Co3Cu2 in C2/m
functional: AM05
average volume per atom: 10.7 Å^3/atom